Calculations on the etch step *NH + HI(g) → I (on 1 Ga) + *NH-H (HI splitting its H-I bond) on OH- and H-covered (10-10) face of GaN (one OH on each topmost gallium, one H on each topmost nitrogen) (cell area 0.99 nm²) with r2SCAN+rVV10 yield a highest occupied level of the slab relative to the vacuum level before reaction of -6.52 eV, a slab conduction band minimum (CBM) including surface states, relative to vacuum, before reaction of -3.64 eV, a highest occupied energy level of the slab relative to vacuum after the reaction step and removal of any gaseous product of -6.65 eV and a lowest unoccupied energy level of the slab relative to vacuum after the reaction step and removal of any gaseous product of -4.03 eV.